DFT results

| crystal | system | functional | remark | shortest adsorbate-to-substrate Si–Co bond distance [Å] | shortest silicon-silicon bond from adsorbate to surface [Å] | shortest adsorbate-to-substrate H–Co bond distance [Å] | largest C-H bond length inside the adsorbate [Å] | d_C–Si of the adsorbed species [Å] | largest Si-H bond length inside the adsorbate [Å] |
|---|---|---|---|---|---|---|---|---|---|
| SiH₂CH₃ on Co/Si-terminated CoSi(100) with 8.5 preadsorbed Cl atoms/nm² | 1.17 nm² cell | rev-vdW-DF2 | the surface itself rearranges; the layer rearranges into a higher form than its reference, and a lower one may exist | 2.31 | 2.77 | 1.57 | 1.10 | 1.89 | 1.70 |